{"formula": "AlIr2NiTi3Zn2", "sg": "Amm2", "xc": "r2SCAN meta-GGA", "local magnetic moment on Ni [μ_B]": 0.17}
{"formula": "Ge2In3RuSc3", "sg": "P-62m", "xc": "r2SCAN meta-GGA", "⟨V_Bader⟩(Sc) [Å3]": 12.5, "⟨V_Bader⟩(Ru) [Å3]": 23.2, "⟨V_Bader⟩(In) [Å3]": 21.2, "⟨V_Bader⟩(Ge) [Å3]": 27.8}
{"formula": "InS2Y", "sg": "R3m", "xc": "r²SCAN+rVV10 shifted to the HSE06 gap", "ordinary refractive index at 589 nm": 3.11, "refractive index at 589 nm for light polarized along c": 3.26}
{"formula": "RaDyAgS3", "sg": "C2/m", "xc": "r²SCAN+rVV10 shifted to the HSE06 gap", "n (λ = 589 nm, E nearly ⊥ bc)": 2.54, "refractive index at 589 nm at 3° to the c axis": 2.58, "refractive index at 589 nm for light polarized along b": 2.62}
{"formula": "B2La4N5", "sg": "C2/m", "xc": "r2SCAN meta-GGA", "elastic modulus c11 [GPa]": 267, "elastic modulus c12 [GPa]": 86.5, "elastic modulus c13 [GPa]": 84.2, "elastic modulus c22 [GPa]": 206, "elastic modulus c23 [GPa]": 85.2, "elastic modulus c33 [GPa]": 263}
{"formula": "CsNa5Sb2", "sg": "Immm", "xc": "r²SCAN+rVV10 shifted to the HSE06 gap", "long-wavelength index of refraction": 2.63, "ε∞": 6.93, "n at 589 nm": 3.06, "long-wavelength birefringence": 0.039, "589 nm birefringence": 0.313, "absorption threshold for vertical transitions at α = 1 μm⁻¹ [eV]": 0.78}
{"formula": "Ba7Bi2InO2", "sg": "I4/mmm", "xc": "r²SCAN+rVV10", "V/N [Å³ per atom]": 35.3}
{"formula": "MgMn4Si8O22", "sg": "P1", "xc": "r²SCAN+U", "energy above hull (E_hull) [meV atom⁻¹]": 56, "density ρ [g/cm³]": 3.32}
{"formula": "Gd2H4Te", "sg": "R-3m", "xc": "r2SCAN meta-GGA", "Te 5s electron count per atom (filled states)": 1.6, "DOS-weighted average of E − E_VBM over occupied Te 5s states [eV]": -10.77, "Te 5p electron count per atom (filled states)": 4.4, "DOS-weighted average of E − E_VBM over occupied Te 5p states [eV]": -2.21}
{"formula": "Cl4NaPu", "sg": "P4/mmm", "xc": "r²SCAN+U", "Pu 6d electron count per atom (filled states)": 1.7, "Pu 5f electron count per atom (filled states)": 5.2, "DOS-weighted average of E − E_VBM over occupied Pu 5f states [eV]": -0.83, "Cl 3p electron count per atom (filled states)": 5.5, "DOS-weighted average of E − E_VBM over occupied Cl 3p states [eV]": -2.75}
{"formula": "Br10IrTb6", "sg": "P-1", "xc": "r²SCAN+rVV10", "remark": "4f levels left out", "energy above hull (E_hull) [meV atom⁻¹]": 0.0, "density ρ [g/cm³]": 6.13, "total moment (4f moments not included) [μB per formula unit]": 1, "heat of formation with spin-orbit effects included [eV per atom]": -1.872}
{"formula": "C12H8CdN2O3S2", "sg": "P-1", "xc": "r²SCAN+rVV10", "C 2p electron count per atom (filled states)": 2.8, "DOS-weighted average of E − E_VBM over occupied C 2p states [eV]": -5.21, "O 2p electron count per atom (filled states)": 4.9, "DOS-weighted average of E − E_VBM over occupied O 2p states [eV]": -3.48, "S 3p electron count per atom (filled states)": 3.0, "DOS-weighted average of E − E_VBM over occupied S 3p states [eV]": -2.30}